Calculated properties

1. Ga-Zn-O in the amorphous phase (Ga:Zn at. ratio 1:1), O atom (bonded to 2 Ga and 1 Zn; 2.97 Å from the defect) at an O vacancy holding one H (charge -1; as H on metal; the missing O was bonded to 2 Ga and 2 Zn; nearest metals Zn at 1.9 Å, Ga at 2.1 Å, Ga at 2.1 Å, Zn at 2.2 Å and Zn at 3.2 Å): r²SCAN (remark: such values missed their lab check; a learned potential made the glass; metals trap two of the electrons, and in HSE06 such forms are almost never as stable as charge +1) ¹⁷O quadrupolar coupling constant C_Q 5.22 MHz, EFG asymmetry parameter η 0.35
2. aqueous cleavage of the Hf-O bond of Hf(OH)3-OY(OH)2(H2O) (a cluster model of doped or mixed HfO2) by water, 3 extra explicit H2O, pure water, hydrolysis reaction: r2SCAN-D4/SMD//B3LYP-D4 (remark: this method missed its lab check; the change with temperature is unreliable; the metal has fewer neighbors than in many solids, so may react far more easily than its film; the metal may hold too few waters; ωB97M-V's barriers on metals are below measured ones; forms with a further bridge, which can be much lower, were left out) lg(k/s⁻¹) per bond from Eyring theory in pure H2O at 80 °C 4.7, lg(k/s⁻¹) per bond from Eyring theory in pure H2O at 160 °C 5.9
3. β-Si3N4(0001) with 6.0 OH and 6.0 NH per nm², after replacing 4.0 OH per nm² by Cl, reaction OH(surface) + HCl(g) → Cl(surface) + H2O(g), 1.50 nm² supercell: rev-vdW-DF2//r2SCAN+rVV10 (remark: not checked against measurements; the starting surface has a lower form) mean ΔE_rxn from zero up to this coverage 0.23 eV, interval-averaged reaction energy (coverage from 2.0/nm² to the current coverage) 0.23 eV
4. wurtzite-type Al0.83Sc0.17N with lanthanum substituted on 12.5% of the cation sites, 0 GPa, Al34Sc8La6N48 quasirandom supercell, single configuration: PBEsol (remark: the same calculation in r2SCAN+rVV10 missed its lab check) piezoelectric coupling coefficient k_t^2 13.7 %
5. the gas-phase ion-pair formation e⁻ + BH3(OH2) → BH2(OH2)⁺ + H⁻ + e⁻: PBE0-D3(BJ)//ωB97X-D3(BJ) (remark: not checked against measurements) minimum energy thermochemically required for the reaction at 0 K 9.34 eV
6. Ti(N(CH3)2)(NH)* + H* → Ti(NH)* + HN(CH3)2* on the N/Ti-terminated TiN(100) surface: optB88-vdW//rev-vdW-DF2 (remark: the same calculation in rev-vdW-DF2 missed its lab check; the saddle is only one stage's, and another may be higher; DFT didn't follow the whole path) barrier height from the separately adsorbed reactants 1.56 eV
7. the gas-phase reaction Zr(iBu)(NMe2)3 → ZrH(NMe2)3 + Me2C=CH2: ωB97M(2)//PBE0-D3(BJ) (remark: not checked against measurements) ΔH^‡(298 K), single step 121.6 kJ/mol
8. polar orthorhombic (Pca21) ZrO2 with Lu on 12.5% of the cation sites and Ta on 12.5% of the cation sites, cell relaxed to zero stress, single Zr24Lu4Ta4O64 SQS, all units switched together via the tetragonal structure: PBEsol (remark: the same calculation in r2SCAN+rVV10 missed its lab check; real films switch at far lower fields) E_c,int from the path's maximum slope, forward direction 11.1 MV/cm, backward intrinsic coercive field (maximum-slope estimate from the switching path) 11.3 MV/cm
9. NiCl2(10-14), ligand transfer Cl* + Zn(C2H5)2 → C2H5* + ZnCl(C2H5), which hands C2H5 to a top Ni atom (originally bonded to 5 Cl), 1.44 nm² supercell: r2SCAN+rVV10 (remark: its electronic state is in doubt) bond length of the newly formed C–Ni bond in the product state 1.93 Å
10. amorphous SiO2 with 4.1 OH per nm², C atom (in C7H18NSi, which has no bond to the surface; bonded to 3 H and Si; one of 3 alike) of reacted trimethyl(pyrrolidino)silane (turned into C7H18NSi (with H from the slab, with no bond to the surface)), coverage 0.69 per nm²: PBEsol ΔSCF on r2SCAN+rVV10 geometries (remark: its lab check passed, but had no case like this; one small patch, and a learned potential made the glass; the surface is metastable, as it has a lower form; other products may be lower) C 1s BE (vs. E_vac of the adsorbate-free surface, one-point calibration to experiment) 290.43 eV
11. gaseous GeMe3(SiH3), name: trimethyl(silyl)germane: ωB97M-V without VV10//ωB97X-D3(BJ) molecular dipole moment 0.96 D
12. a-GeO2, reaction Ge-O + HF → Ge-F + H-O of one molecule with one Ge-O bond, for one 1.76 Å Ge–O bond chosen for its low-energy transition state, attacked Ge coordinated by 4 O, leaving O by 2 Ge, Ge–O–Ge angle 110°: r2SCAN+rVV10 (remark: a learned potential made the glass; the attacked bond doesn't fully break) zero-point energy (ZPE) contribution to the transition state energy, referenced to the isolated molecule and the empty glass -0.01 eV, zero-point contribution to the energy of reaction (referenced to the isolated molecule and pristine glass) 0.10 eV